Calculated properties

Ba2 S1 Se3 Si1 (P21/m, #11), P at the Se position (site 1 of 2), 16.7% P-doped
functional: HSE03
calculated width of the largest electronic gap close to EF: 1.822 eV
calculated gap between the highest occupied and lowest unoccupied levels: 0.775 eV
net magnetic moment of the simulation cell (spin only): 1 μB
maximum local spin moment: 0.402 μB

Al3 As8 In5 (R3m, #160), Sn at the Al position (site 1 of 3), substitution level 1/9
functional: PBE0-1/3
remark: doubtful
net magnetic moment of the simulation cell (spin only): 0.500 μB
maximum local spin moment: 0.045 μB